{"compound": "single gas-phase pair of neutral V and Os atoms", "system": "energy: CM frame, scattering: classical, potential: repulsive part, state: lowest found", "method": "scalar-relativistic CCSD(T)", "remark": "not checked against measurements", "σ_m at 100 eV [Å²]": 3.86, "σ_m at 300 eV [Å²]": 2.59, "σ_m at 1000 eV [Å²]": 1.52, "σ_m at 3000 eV [Å²]": 0.829}
{"compound": "single gas-phase pair of neutral C and Te atoms", "system": "energy: CM frame, scattering: classical, potential: repulsive part, state: lowest found", "method": "scalar-relativistic CCSD(T)", "remark": "not checked against measurements", "σ_m at 100 eV [Å²]": 2.99, "σ_m at 300 eV [Å²]": 1.68, "σ_m at 1000 eV [Å²]": 0.792, "σ_m at 3000 eV [Å²]": 0.341}